First-principles data

rMS-RPBEl predicts that Cu substituting for Co in Co4B6O13 (I-43m) (1 in 8) (remark: not the ground state) has a cell spin magnetic moment of 22 Bohr magnetons and a largest single-site spin moment (m_max) of 2.688 Bohr magnetons.
r2SCAN meta-GGA predicts that a Sm-for-Gd substitution (Sm_{Gd}) (9-fold site) in X1-Gd2SiO5 (1/8 substitution) has a cell spin magnetic moment of 54 Bohr magnetons and a largest single-site spin moment (m_max) of 6.873 Bohr magnetons.
GGA-PBEsol gives a Cu-for-Co substitution (Cu_{Co}) (next to 4 Al and 4 Ga) in tetragonal Co4Ga3Al (P4/mmm, no. 123) (1/16 substitution) (remark: doubtful) a cell spin magnetic moment of 1.566 Bohr magnetons.
sX-LDA predicts that Co substituting for Cu in SrCu2O3 (Cmmm) (25% Co) has a cell spin magnetic moment of 2 Bohr magnetons and a largest single-site spin moment (m_max) of 2.786 Bohr magnetons.
vdW-DF2 predicts that a Ga-for-Ti substitution (Ga_{Ti}) (site 1 of 3) in monoclinic Li4Ti5O12 (C2/c, no. 15) (1/10 substitution) has a cell spin magnetic moment of 1.004 Bohr magnetons and a largest single-site spin moment (m_max) of 0.534 Bohr magnetons.
optPBE-vdW predicts that As substituting for O in delafossite ScCuO2 (R-3m) (7.14% As) has a cell spin magnetic moment of 0.999 Bohr magnetons and a largest single-site spin moment (m_max) of 0.169 Bohr magnetons.
N12 gives a Co-for-Ag substitution (Co_{Ag}) in tetragonal Ag2MnSnS4 (I-42m, no. 121) (1/8 substitution) a cell spin magnetic moment of 22 Bohr magnetons and a largest single-site spin moment (m_max) of 4.121 Bohr magnetons.
GGA-PBEsol predicts that an As-for-O substitution (As_{O}) (next to 5 Li and 1 Nb) in cation-ordered rock-salt Li3NbO4 (1/16 substitution) has a cell spin magnetic moment of 1 Bohr magnetons and a largest single-site spin moment (m_max) of 0.398 Bohr magnetons.
DFT-LDA gives a Se-for-Ta substitution (Se_{Ta}) in β-TaNO (1/8 substitution) a cell spin magnetic moment of 0.956 Bohr magnetons and a largest single-site spin moment (m_max) of 0.413 Bohr magnetons.
GGA-PBEsol gives a Pt-for-vanadium substitution (Pt_{V}) in orthorhombic VSe (Cmcm, no. 63) (1/16 substitution) (remark: doubtful: the moment doesn't fit the electron count, so bands are partly filled on this k-mesh) a cell spin magnetic moment of 3.315 Bohr magnetons and a largest single-site spin moment (m_max) of 2.082 Bohr magnetons.
LDA+U gives a Fe-for-Mn substitution (Fe_{Mn}) in rhombohedral CaMnC2O6 (R-3, no. 148) (1/4 substitution) a cell spin magnetic moment of 19 Bohr magnetons and a largest single-site spin moment (m_max) of 4.660 Bohr magnetons.
MGGAC gives a neutral In vacancy (site 2 of 2) in In2GaAl3P6 (P3m1) (36-atom cell) (remark: doubtful: the moment doesn't fit the electron count, so bands are partly filled on this k-mesh) a cell spin magnetic moment of 1.159 Bohr magnetons and a largest single-site spin moment (m_max) of 0.371 Bohr magnetons.
GGA-PBEsol gives a H-for-O substitution (H_{O}) (site 5 of 5) in B-type Y2O3 (1/18 substitution) a cell spin magnetic moment of 1 Bohr magnetons and a largest single-site spin moment (m_max) of 0.039 Bohr magnetons.
r²SCAN+rVV10 predicts that a neutral Ga vacancy in GaN (P42/mnm) (32-atom cell) has a cell spin magnetic moment of 3 Bohr magnetons and a largest single-site spin moment (m_max) of 0.583 Bohr magnetons.
GGA-PBEsol predicts that a neutral native Cs interstitial (Cs_{i}) in trigonal Cs2NaMnH6 (P-3m1, no. 164) (supercell of 60 atoms) has a cell spin magnetic moment of 11 Bohr magnetons and a largest single-site spin moment (m_max) of 1.571 Bohr magnetons.
r2SCAN meta-GGA predicts that a neutral Y antisite on the Ru site (Y_{Ru}) (site 1 of 2) in rhombohedral Y3RuO6 (R-3, no. 148) (supercell of 40 atoms) has a cell spin magnetic moment of 3.002 Bohr magnetons and a largest single-site spin moment (m_max) of 1.226 Bohr magnetons.
r2SCAN meta-GGA predicts that Sb substituting for Ir in ZnIrF6 (R-3) (1 in 4) has a cell spin magnetic moment of 2 Bohr magnetons and a largest single-site spin moment (m_max) of 0.400 Bohr magnetons.
HSE06 hybrid DFT gives a W-for-Cu substitution (W_{Cu}) in chalcostibite CuSbS2 (Pnma, no. 62) (1/8 substitution) a cell spin magnetic moment of 1 Bohr magnetons and a largest single-site spin moment (m_max) of 0.595 Bohr magnetons.
r²SCAN+D3(BJ) gives triclinic Zn6AgTi7O21 (P1, no. 1) (intermediate pair) a cell spin magnetic moment of 2 Bohr magnetons, a largest single-site spin moment (m_max) of 0.708 Bohr magnetons and a pair association energy (negative favors association) of -0.292 eV.
mTASK predicts that a Mn-for-Ge substitution (Mn_{Ge}) in thortveitite-type In2Ge2O7 (1/6 substitution) has a cell spin magnetic moment of 3 Bohr magnetons and a largest single-site spin moment (m_max) of 2.980 Bohr magnetons.
r2SCAN meta-GGA predicts that a neutral K vacancy (site 1 of 2) in KSe (P-62m) (36-atom cell) (remark: doubtful: the moment doesn't fit the electron count, so bands are partly filled on this k-mesh) has a cell spin magnetic moment of 0.512 Bohr magnetons and a largest single-site spin moment (m_max) of 0.062 Bohr magnetons.
GGA-PBEsol gives a Sn-for-Tl substitution (Sn_{Tl}) in monoclinic Na2TlFeO4 (P2/m, no. 10) (1/4 substitution) (remark: doubtful) a cell spin magnetic moment of 0.000 Bohr magnetons and a largest single-site spin moment (m_max) of 3.738 Bohr magnetons.
r²SCAN+D3(BJ)-ATM gives Mo substituting for Ag (5-fold site) in Ag6GeSO8 (I41/amd) (1 in 12) (remark: doubtful: the run may have ended in a false, metastable or unconverged electronic or spin state) a cell spin magnetic moment of 1 Bohr magnetons and a largest single-site spin moment (m_max) of 0.523 Bohr magnetons.
r2SCAN meta-GGA predicts that a C-for-O substitution (C_{O}) (site 4 of 4) in monoclinic LaTaO4 (P21/c, no. 14) (1/16 substitution) has a cell spin magnetic moment of 2 Bohr magnetons and a largest single-site spin moment (m_max) of 1.107 Bohr magnetons.